Si (silicon) (Fd-3m, #227) (one-dimensional strain normal to (110), laterally clamped) was studied in r²SCAN, where its strain energy (at 18% tensile strain) equals 292.9 meV/atom, its strain energy (at 21% tensile strain) equals 376.0 meV/atom, its strain energy (at 24% tensile strain) equals 462.4 meV/atom, its strain energy (at 27% tensile strain) equals 550.1 meV/atom, its strain energy (at 30% tensile strain) equals 637.2 meV/atom and its strain energy (at 33% tensile strain) equals 722.4 meV/atom.
Ordered Ga-for-Al substitution (1 per 8 Al sites) in AlN (aluminum nitride) (P6_3mc, #186) (wurtzite, charge-neutral Al7GaN8 supercell, space group P3m1, (10-10)[-12-10] shear, other stress components relaxed) was studied in r²SCAN, where its strain energy (at 21% shear strain) equals 164.4 meV/atom, its strain energy (at 24.5% shear strain) equals 211.2 meV/atom, its strain energy (at 26.2% shear strain) equals 234.3 meV/atom and its strain energy (at 28% shear strain) equals 256.9 meV/atom.